rhombohedral CNTi₂ (R-3m), (11-20) surface, d_slab = 4.5 Å; PBEsol; surface energy: 3.6 J/m²
hexagonal AuMg₃ (P6₃/mmc), (0001) surface, d_slab = 8.5 Å; PBEsol; computed band gap: 0.0 eV
Cu2CdSiSe4 (I-4), Bi substituting for Cd, 1 in 4; PBEsol; lattice constant a: 5.646 Å; lattice constant c: 11.38 Å; mean distance from the doped site to its 4 nearest neighbours: 2.818 Å; change in volume per atom: 2.500 %
hexagonal CoRh (P6₃/mmc), (10-10) surface, d_slab = 9.0 Å; PBEsol; surface energy: 2.4 J/m²
cubic MoNiSi (F-43m), (110) surface, d_slab = 5.9 Å; PBE; surface energy: 1.7 J/m²
rhombohedral Al₂PSb (R3m), (11-20) surface, d_slab = 6.2 Å; PBEsol; mean distance to the nearest neighbour: 2.425 Å; distance between the film's outermost nuclei: 4.926 Å; shortest distance between two atoms: 2.321 Å
L21 Co₂GaZr; r2SCAN; lattice constant a: 6.025 Å
cubic AuLa (Pm-3m), (110) surface, d_slab = 21.0 Å; PBEsol; density of states within about 0.2 eV of the Fermi level: 0.919 states/eV per atom